Simulation summary

MoRhPt (I4mm) by r²SCAN+SOC -> volume 14.7 Å3/atom